First-principles data

[DFT (r2SCAN)] an O vacancy with added N near the interface of amorphous SiO2 on amorphous InGaZnO4 (model 2), 0.4 Å into the amorphous SiO2 from interface 1 (remark: one site in one model; includes a wider rearrangement of the stack; not checked against measurements): dissociation energy for release of a free N atom, defect charge q = 0 in both initial and final states = 4.05 eV, binding energy of N relative to a free N atom (positive if bound), Fermi level at the VBM of amorphous InGaZnO₄ = 2.56 eV, energy released on binding a free N atom, with the Fermi level at mid-gap of amorphous InGaZnO₄ = 4.21 eV, energy released on binding a free N atom, with the Fermi level at the conduction-band minimum of amorphous InGaZnO₄ = 4.97 eV